First-principles data

[MGGAC] ScTaS4 (space group P2/m), +2.4% biaxial strain in the (100) plane: theoretical smallest direct gap = 0.811 eV
[HSE06 hybrid DFT] Al4P3As (space group R3m), constrained to the Ga4P3As lattice: theoretical smallest direct gap = 2.998 eV, hole mass (harmonic mean over directions) = 0.351 m_e
[HSE06 hybrid DFT] Sc2S2Te (space group P-3m1): theoretical smallest direct gap = 2.061 eV
[r2SCANh] Ge2Bi2S5 (space group P-3m1), -1.2% biaxial strain in the (0001) plane: theoretical smallest direct gap = 1.128 eV, median energy of the optical transitions = 3.260 eV
[HSE06 hybrid DFT] KInMo2O8 (space group P-3m1): theoretical smallest direct gap = 5.807 eV
[HSE06 hybrid DFT] Sc2C3N6 (space group R-3c), under 2.5 GPa: theoretical smallest direct gap = 4.770 eV
[HSE06 hybrid DFT] Rb2AuRhF6 (space group Fm-3m): theoretical smallest direct gap = 2.931 eV, hole mass (harmonic mean over directions) = 1.103 m_e
[GGA-PBEsol] La2STeH2 (space group P-3m1), +3% axial strain along [1-100] at fixed cross-section: theoretical smallest direct gap = 1.626 eV
[DFT-LDA] Li2BeSnSe4 (space group I-4), under 1.5 GPa: theoretical smallest direct gap = 1.825 eV
[DD-r2SCANH] C6Al2Cl10N2S4 (space group P-1), uniaxial [001] strain of -2%: theoretical smallest direct gap = 2.498 eV
[HSE06 hybrid DFT] ZnCdSe4 (space group P2_1/c): theoretical smallest direct gap = 1.846 eV
[GW (G0W0@PBE)] KSnAs (space group P6_3mc): theoretical smallest direct gap = 0.565 eV
[r2SCAN meta-GGA] PbBi2HfO6 (space group R3): theoretical smallest direct gap = 2.827 eV
[HISS] ZnHgSi2P4 (space group I-4): theoretical smallest direct gap = 2.498 eV, hole mass (harmonic mean over directions) = 0.555 m_e
[evGW0@r2SCAN] Cu2MoO4 (space group C2/c): theoretical smallest direct gap = 1.966 eV
[GGA-PBEsol] RbAgHgS2 (space group I-4m2): theoretical smallest direct gap = 0.295 eV